At the r2SCAN meta-GGA level, Ag5Sr2Li5 (#47) shows a DOS at EF of 0.37 per eV per atom.
Experimentally, CuI (F-43m) has a band gap of 2.95 eV (298 K). At the r²SCAN+rVV10 level, gamma-CuI shows a calculated smallest direct gap including spin–orbit coupling (SOC) of 1.53 eV.
At the r2SCAN meta-GGA level, CdMg3Sr2 (#166) shows a formation enthalpy of -0.18 eV per atom.
According to HSE06 hybrid DFT, LiTl3Mn2Cl9 (P-3m1) has a calculated spin-resolved band gap (one channel) of 5.01 eV.
According to r2SCAN meta-GGA, SrScGa (P4/nmm) has a formation enthalpy of -0.39 eV per atom.
According to r²SCAN+rVV10, Li5NaAt6 (#12) has an average QTAIM atomic volume of Na of 9.9 Å3, an average QTAIM atomic volume of Li of 4.4 Å3 and an average QTAIM atomic volume of At of 55.4 Å3.
According to r2SCAN meta-GGA, Pd2RuLa4 (#12) has an average QTAIM atomic volume of La of 26.8 Å3, an average QTAIM atomic volume of Ru of 29.3 Å3 and an average QTAIM atomic volume of Pd of 30.6 Å3.
According to r²SCAN+rVV10, TlRbCl3 (#148) has a cell volume per atom of 32.1 Å^3/atom.
At the r2SCAN meta-GGA level, Zr4IrN2 (Cmcm) shows a plasma energy ħω_p of 3.39 eV, a Fermi-surface rms average of vF of 4.05 ×10⁵ m/s, a bulk resistivity × electron mean free path of 19.0 ×10⁻¹⁶ Ω m², a plasma frequency along the direction where it is lowest of 2.03 eV, an ωp,max of 4.31 eV and a ρλ product along the best axis of 12.0 ×10⁻¹⁶ Ω m².
At the r2SCAN meta-GGA level, VLuO4 (#63) shows a n(O 2p) per atom summed over filled states of 4.8 and a centroid of the occupied O 2p PDOS (E_VBM = 0) of -1.99 eV.
At the r2SCAN meta-GGA level, AlV4C2Sb (#187) shows a mean Bader effective charge QB of V of 1.15 e, a mean Bader effective charge QB of Al of -0.31 e, a mean Bader effective charge QB of C of -1.82 e and a mean Bader effective charge QB of Sb of -0.67 e.
According to r2SCAN meta-GGA, CaLaPd4Sn2 (P-6m2) has a n(La 5d) per atom summed over filled states of 2.0, an occupied La 5d band centre relative to EF of -2.54 eV, a n(La 4f) per atom summed over filled states of 0.2, an occupied La 4f band centre relative to EF of -2.25 eV, a n(Pd 4d) per atom summed over filled states of 9.4 and an occupied Pd 4d band centre relative to EF of -3.13 eV.